We ran rev-vdW-DF2 on solid Fe(C8H15N2O)2 (C8H15N2O has SMILES CC([O-])=C(C)N=NC(C)(C)C) (molecular P21 phase with a 6-formula-unit primitive cell) and found that its ⟨Fe–O⟩ is 1.907 angstrom, its ⟨Fe–N⟩ is 1.965 angstrom, its smallest intermolecular H–H separation is 2.05 angstrom, its intermolecular d_min(N···H) is 2.64 angstrom, its intermolecular d_min(C···H) is 2.76 angstrom and its intermolecular d_min(Fe···C) is 3.68 angstrom.